Simulation summary

RPBE//rev-vdW-DF2 predicts that the reaction Hf(N(CH3)2)3(NH3)(Cp)* → Hf(N(CH3)2)3(NH2)(Cp)* + H* on Hf/N-terminated HfN(100) (remark: a much lower path may exist) has a barrier height from the adsorbed reactant to the transition state of 1.39 eV.